First-principles data

Task: estimate the GGA-PBEsol result for Hf2TiN2 (R-3m).
Answer: bulk modulus 207 GPa

Task: estimate the GGA-PBEsol result for AgAuInNi (#119).
Answer: bulk modulus 142 GPa